DFT results

compound & space group & system & functional & remark & result \\
\hline
(110)-oriented cubic Ta$_{13}$W$_3$ surface & Pm$\bar{3}$m, no. 221 & - & r²SCAN & on the Ta3W side of (110), C next to Ta, H to Ta and W & barrier to splitting gaseous CH4 in r2SCAN 0.49 eV; transition-state energy for splitting CH4 in r2SCAN 0.49 eV; energy of CH4's fragments side by side in r2SCAN -1.41 eV \\
tetragonal Ra$_3$Er$_2$O$_5$Br$_2$ & I4/mmm, no. 139 & - & r²SCAN & - & formation energy -3.2 eV per atom \\
tetragonal FeCu$_3$Al$_4$ & P4/mmm, no. 123 & - & r²SCAN & - & volume 13 Å³ per atom \\
tetragonal AgCd$_2$InSe$_4$ & I$\bar{4}$2m, no. 121 & - & r²SCAN & - & electronic permittivity by r2SCAN 7.33 \\
Sr2IrO4 & I4/mmm & (110) surface & r²SCAN & - & work function 4.4 eV \\
Tl3PbBi & C2/m & (311) surface & r2SCAN+rVV10 & - & surface energy 0.5 J/m² \\
(112)-oriented tetragonal Pt$_5$ZnAs surface & P4/mmm, no. 123 & - & r2SCAN+rVV10 & - & surface energy 1.8 J/m² \\
triclinic LaBi$_7$In$_8$O$_{24}$ & P1, no. 1 & - & r2SCANh & - & net magnetic moment 0.0 μB per atom \\
rhombohedral ScInO$_3$ & R$\bar{3}$, no. 148 & - & r2SCANh & - & theoretical least direct gap 5.00 eV; theoretical band gap with spin-orbit coupling 4.80 eV; density 5.69 g/cm³; energy above competing phases 36 meV/atom \\
monoclinic Y$_2$Zr$_2$N$_3$ & C2/m, no. 12 & fluorine interstitial defect & r²SCAN & - & binding energy of one added F atom 4.31 eV; volume that one added F atom takes up 2.3 Å³; change of the cell's net moment with one F atom added 0.00 μB \\
rhombohedral CoZrF$_6$ & R$\bar{3}$, no. 148 & - & r2SCAN+rVV10 & - & net magnetic moment 0.0 μB per atom \\
CaMo2O4 & Fd-3m & neutral Mo vacancy, Mo-rich & r2SCAN+U & - & formation energy 2.6 eV \\
(001)-oriented Y$_2$Si$_3$O$_3$N$_4$ melilite surface & - & - & r²SCAN & - & surface energy 1.9 J/m² \\
orthorhombic Al$_5$Si & Cmmm, no. 65 & - & r²SCAN & - & shear modulus 32 GPa; Young's modulus 86 GPa \\
(101)-oriented tetragonal Ti$_3$Ge surface & I$\bar{4}$, no. 82 & - & LDA & - & surface energy 2.2 J/m² \\
hexagonal MgPdAl & P6$_3$/mmc, no. 194 & - & r²SCAN & - & net magnetic moment 0.0 μB per atom \\